{"compound": "monoclinic Sc3Br7Cl", "space_group": "Cm", "method": "r2SCAN+rVV10", "number of electrons in occupied 3d states per Sc atom": 1.6, "number of electrons in occupied 4p states per Br atom": 5.4, "occupied Br 4p band center relative to the Fermi level [eV]": -4.58, "number of electrons in occupied 3p states per Cl atom": 5.4, "occupied Cl 3p band center relative to the Fermi level [eV]": -6.33}
{"compound": "tetragonal C12H20S6", "space_group": "I41/a", "method": "r2SCAN+rVV10", "number of electrons in occupied 2p states per C atom": 3.2, "number of electrons in occupied 1s states per H atom": 0.7, "normalized first moment of the occupied H 1s projected density of states about the VBM [eV]": -5.24, "number of electrons in occupied 3p states per S atom": 4.1, "normalized first moment of the occupied S 3p projected density of states about the VBM [eV]": -2.90}
{"compound": "tetragonal NiPdCuGa", "space_group": "I-4m2", "method": "r²SCAN", "number of electrons in occupied 4s states per Ga atom": 1.2, "occupied Ga 4s band center relative to the Fermi level [eV]": -7.34, "number of electrons in occupied 4p states per Ga atom": 2.5, "occupied Ga 4p band center relative to the Fermi level [eV]": -4.07}
{"compound": "tetragonal Y2TiMoO8", "space_group": "I-4", "method": "r²SCAN", "number of electrons in occupied 2p states per O atom": 4.8, "normalized first moment of the occupied O 2p projected density of states about the VBM [eV]": -2.31}